{"formula": "ordered LaIn₀.₈Ga₀.₂", "sg": "P4/mmm, no. 123", "xc": "r²SCAN", "remark": "metallic, and in good metals electrons carry most of the heat", "bulk/shear modulus ratio": 2.34, "longitudinal sound velocity [km/s]": 3.49, "speed of sound (transverse waves) [km/s]": 1.82, "average sound velocity [km/s]": 2.04, "Debye temperature [K]": 195, "theoretical minimum κ_L [W/mK]": 0.41}
{"formula": "Sr₄SnRuO₈", "sg": "P4/mmm, no. 123", "xc": "r²SCAN", "remark": "metallic, and in good metals electrons carry most of the heat", "bulk/shear modulus ratio": 1.85, "longitudinal sound velocity [km/s]": 6.29, "speed of sound (transverse waves) [km/s]": 3.53, "average sound velocity [km/s]": 3.92, "Debye temperature [K]": 482, "theoretical minimum κ_L [W/mK]": 1.3}
{"formula": "Sr₂MgIr₄Sn₃", "sg": "P4̄m2, no. 115", "xc": "r²SCAN", "remark": "metallic, and in good metals electrons carry most of the heat", "bulk/shear modulus ratio": 2.90, "longitudinal sound velocity [km/s]": 3.99, "speed of sound (transverse waves) [km/s]": 1.94, "average sound velocity [km/s]": 2.18, "Debye temperature [K]": 232, "theoretical minimum κ_L [W/mK]": 0.56}
{"formula": "YNbRh2Sb2", "sg": "Pmn21", "xc": "r²SCAN", "bulk/shear modulus ratio": 2.13, "longitudinal sound velocity [km/s]": 5.05, "speed of sound (transverse waves) [km/s]": 2.71, "average sound velocity [km/s]": 3.03, "Debye temperature [K]": 326, "theoretical minimum κ_L [W/mK]": 0.76}
{"formula": "Ru₂ZrAl", "sg": "Fm3̄m, no. 225", "xc": "r²SCAN", "remark": "metallic, and in good metals electrons carry most of the heat", "bulk/shear modulus ratio": 2.40, "longitudinal sound velocity [km/s]": 6.02, "speed of sound (transverse waves) [km/s]": 3.11, "average sound velocity [km/s]": 3.49, "Debye temperature [K]": 418, "theoretical minimum κ_L [W/mK]": 1.1}
{"formula": "SrY2Si3O10", "sg": "P-1", "xc": "r²SCAN", "bulk/shear modulus ratio": 1.95, "longitudinal sound velocity [km/s]": 6.34, "speed of sound (transverse waves) [km/s]": 3.50, "average sound velocity [km/s]": 3.90, "Debye temperature [K]": 496, "theoretical minimum κ_L [W/mK]": 1.4}
{"formula": "NbNiRhPt", "sg": "I-4m2", "xc": "r²SCAN", "remark": "metallic, and in good metals electrons carry most of the heat", "bulk/shear modulus ratio": 2.38, "longitudinal sound velocity [km/s]": 5.52, "speed of sound (transverse waves) [km/s]": 2.87, "average sound velocity [km/s]": 3.21, "Debye temperature [K]": 394, "theoretical minimum κ_L [W/mK]": 1.1}
{"formula": "Zr₈C₅", "sg": "P4₃32, no. 212", "xc": "r²SCAN", "remark": "metallic, and in good metals electrons carry most of the heat", "bulk/shear modulus ratio": 1.55, "longitudinal sound velocity [km/s]": 6.72, "speed of sound (transverse waves) [km/s]": 3.95, "average sound velocity [km/s]": 4.38, "Debye temperature [K]": 516, "theoretical minimum κ_L [W/mK]": 1.3}
{"formula": "Ni₇(TeO₃)₆Cl₂", "sg": "R3̄, no. 148", "xc": "r2SCAN+U", "bulk/shear modulus ratio": 2.45, "longitudinal sound velocity [km/s]": 4.03, "speed of sound (transverse waves) [km/s]": 2.07, "average sound velocity [km/s]": 2.32, "Debye temperature [K]": 281, "theoretical minimum κ_L [W/mK]": 0.75}
{"formula": "AgAuGa₄", "sg": "P4/mmm, no. 123", "xc": "r²SCAN", "remark": "metallic, and in good metals electrons carry most of the heat", "bulk/shear modulus ratio": 5.67, "longitudinal sound velocity [km/s]": 3.34, "speed of sound (transverse waves) [km/s]": 1.26, "average sound velocity [km/s]": 1.43, "Debye temperature [K]": 159, "theoretical minimum κ_L [W/mK]": 0.46}
{"formula": "Sr₃Pd₂P₃", "sg": "Cmcm, no. 63", "xc": "r²SCAN", "remark": "metallic, and in good metals electrons carry most of the heat", "bulk/shear modulus ratio": 1.71, "longitudinal sound velocity [km/s]": 4.83, "speed of sound (transverse waves) [km/s]": 2.76, "average sound velocity [km/s]": 3.07, "Debye temperature [K]": 323, "theoretical minimum κ_L [W/mK]": 0.72}
{"formula": "PbTi(PO₄)₂", "sg": "C2/c, no. 15", "xc": "r²SCAN", "bulk/shear modulus ratio": 1.47, "longitudinal sound velocity [km/s]": 5.09, "speed of sound (transverse waves) [km/s]": 3.04, "average sound velocity [km/s]": 3.36, "Debye temperature [K]": 422, "theoretical minimum κ_L [W/mK]": 1.1}
{"formula": "La₄InSi₃", "sg": "Pmm2, no. 25", "xc": "r²SCAN", "remark": "metallic, and in good metals electrons carry most of the heat", "bulk/shear modulus ratio": 1.64, "longitudinal sound velocity [km/s]": 4.52, "speed of sound (transverse waves) [km/s]": 2.62, "average sound velocity [km/s]": 2.91, "Debye temperature [K]": 286, "theoretical minimum κ_L [W/mK]": 0.59}
{"formula": "TiRu₆Ga₅", "sg": "Cmmm, no. 65", "xc": "r²SCAN", "remark": "metallic, and in good metals electrons carry most of the heat", "bulk/shear modulus ratio": 2.16, "longitudinal sound velocity [km/s]": 6.02, "speed of sound (transverse waves) [km/s]": 3.22, "average sound velocity [km/s]": 3.60, "Debye temperature [K]": 448, "theoretical minimum κ_L [W/mK]": 1.2}
{"formula": "Ca3Rh2Zn9", "sg": "Immm", "xc": "r²SCAN", "remark": "metallic, and in good metals electrons carry most of the heat", "bulk/shear modulus ratio": 2.34, "longitudinal sound velocity [km/s]": 4.26, "speed of sound (transverse waves) [km/s]": 2.22, "average sound velocity [km/s]": 2.49, "Debye temperature [K]": 284, "theoretical minimum κ_L [W/mK]": 0.71}
{"formula": "Y2Cu4Ga3Sn", "sg": "P-4m2", "xc": "r²SCAN", "remark": "metallic, and in good metals electrons carry most of the heat", "bulk/shear modulus ratio": 2.37, "longitudinal sound velocity [km/s]": 4.67, "speed of sound (transverse waves) [km/s]": 2.43, "average sound velocity [km/s]": 2.72, "Debye temperature [K]": 311, "theoretical minimum κ_L [W/mK]": 0.78}
{"formula": "Nb3Rh2Ir", "sg": "P4/mmm", "xc": "r²SCAN", "remark": "metallic, and in good metals electrons carry most of the heat", "bulk/shear modulus ratio": 2.77, "longitudinal sound velocity [km/s]": 5.56, "speed of sound (transverse waves) [km/s]": 2.74, "average sound velocity [km/s]": 3.08, "Debye temperature [K]": 366, "theoretical minimum κ_L [W/mK]": 0.98}
{"formula": "Zr₂Ru₅SiB₂", "sg": "P4/mbm, no. 127", "xc": "r²SCAN", "remark": "metallic, and in good metals electrons carry most of the heat", "bulk/shear modulus ratio": 1.93, "longitudinal sound velocity [km/s]": 6.86, "speed of sound (transverse waves) [km/s]": 3.80, "average sound velocity [km/s]": 4.24, "Debye temperature [K]": 536, "theoretical minimum κ_L [W/mK]": 1.5}
{"formula": "La₅P₄S", "sg": "I4/mmm, no. 139", "xc": "r2SCAN+rVV10", "remark": "metallic, and in good metals electrons carry most of the heat", "bulk/shear modulus ratio": 1.67, "longitudinal sound velocity [km/s]": 5.27, "speed of sound (transverse waves) [km/s]": 3.04, "average sound velocity [km/s]": 3.38, "Debye temperature [K]": 334, "theoretical minimum κ_L [W/mK]": 0.70}
{"formula": "In2Cr3F8", "sg": "P-1", "xc": "r2SCAN+U+rVV10", "bulk/shear modulus ratio": 1.79, "longitudinal sound velocity [km/s]": 2.68, "speed of sound (transverse waves) [km/s]": 1.51, "average sound velocity [km/s]": 1.68, "Debye temperature [K]": 196, "theoretical minimum κ_L [W/mK]": 0.48}
{"formula": "CaPtInGa", "sg": "C2/m, no. 12", "xc": "r²SCAN", "remark": "metallic, and in good metals electrons carry most of the heat", "bulk/shear modulus ratio": 2.14, "longitudinal sound velocity [km/s]": 3.76, "speed of sound (transverse waves) [km/s]": 2.02, "average sound velocity [km/s]": 2.25, "Debye temperature [K]": 243, "theoretical minimum κ_L [W/mK]": 0.57}
{"formula": "Zn₃Al₄Cr₂O₁₂", "sg": "C2/m, no. 12", "xc": "r2SCAN+U", "bulk/shear modulus ratio": 2.05, "longitudinal sound velocity [km/s]": 8.37, "speed of sound (transverse waves) [km/s]": 4.55, "average sound velocity [km/s]": 5.08, "Debye temperature [K]": 709, "theoretical minimum κ_L [W/mK]": 2.1}
{"formula": "RhPt₃Zn₄", "sg": "P4/mmm, no. 123", "xc": "r²SCAN", "remark": "metallic, and in good metals electrons carry most of the heat", "bulk/shear modulus ratio": 3.41, "longitudinal sound velocity [km/s]": 4.40, "speed of sound (transverse waves) [km/s]": 2.02, "average sound velocity [km/s]": 2.28, "Debye temperature [K]": 282, "theoretical minimum κ_L [W/mK]": 0.81}
{"formula": "CoMnAlO4", "sg": "P4122", "xc": "r2SCAN+U", "bulk/shear modulus ratio": 2.52, "longitudinal sound velocity [km/s]": 7.84, "speed of sound (transverse waves) [km/s]": 3.99, "average sound velocity [km/s]": 4.47, "Debye temperature [K]": 621, "theoretical minimum κ_L [W/mK]": 1.9}